We ran r2SCAN+rVV10 on polar orthorhombic Pca2₁ HfO2 with Al on an Hf site paired with a vacant O site at the 180° domain wall on (010) (with the tetragonal pattern reversed and the polar layers in register, which is locally Pbca, charge +1, defect at (0, 0, 0) and (0.25, -0.25, 0.25) of the non-polar parent's cell, 3-fold O site, one defect per 53 Å² of wall, wall moving with oxygen staying in its cation tetrahedron) (remark: not checked against measurements) and found that its barrier for the same area of wall without the defect is 2.124 eV.

When a vacant O site at the 180° domain wall lying in the (010) plane of the polar o-phase (Pca2₁) of Hf0.5Zr0.5O2 (with the tetragonal pattern reversed and the polar layers in register, which is locally Pbca, cations ordered in planes that alternate along c, at +1% biaxial strain across the polar axis, charge +2, defect at (0.25, 0.25, 0.25) of the non-polar parent's cell, 4-fold O site, one defect per 53 Å² of wall, wall moving with oxygen crossing the cation plane) is calculated with HSE06 on r2SCAN+rVV10 geometries (remark: not checked against measurements), the barrier for the same area of wall without the defect is 0.897 eV.

When a vacant Al site at the (10-10)-oriented 180° domain wall in w-AlN (inversion boundary IDB* with zigzag structure, defect with q = -3, periodic wall area 93 Å² per defect, wall moved without bending) is calculated with r2SCAN on r2SCAN+rVV10 geometries (remark: not checked against measurements), the barrier for the same area of wall without the defect is 3.110 eV.